First-principles data

Compound	Symmetry	System	Theory	Remark	top zone-centre optical mode [cm^-1]
Sc2SbBi	P63/mmc	at 1 GPa	HSE06	without LO-TO splitting	264
Rb3TeF	Pm-3m	+3% biaxial strain in the (001) plane	PET-OMAD-S (machine-learned potential)	without LO-TO splitting	201
MgPb2SSe2	P-3m1	-	MACE-MPA-0 (machine-learned potential)	without LO-TO splitting	278
Pt7Ni	Fm-3m	-	EAM (force field)	without LO-TO splitting	189
BaWF6	Fm-3m	+2% uniaxial strain along [001], other dimensions held	SevenNet-l3i5 (machine-learned potential)	without LO-TO splitting	585
Y2CuZnAs2O2	P-4m2	+2.4% biaxial strain in the (110) plane	MACE-MPA-0 (machine-learned potential)	without LO-TO splitting	484
Cu2AgZn	P4/mmm	-	HSE03	without LO-TO splitting	191
FePdPt2	P4/mmm	+0.75% uniaxial strain along [110]	EAM (force field)	without LO-TO splitting	220
AlB2-type yttrium disilicide	-	+2.4% shear strain between [0001] and [1-100]	vdW-DF-cx	without LO-TO splitting	416
CrMn2Ga	Fm-3m	+1.2% biaxial strain in the (001) plane	PBEsol	doubtful; without LO-TO splitting	278
Fe2NiRu5	I4/mmm	-	PBEsol	without LO-TO splitting	253
ordered BaSe0.8Te0.2	Immm	-	r2SCAN	without LO-TO splitting	149